- hexagonal GaMn6Pb5Zr in P-6m2: optB88-vdW (remark: not the ground state) total magnetic moment per atom 1.37 μB/atom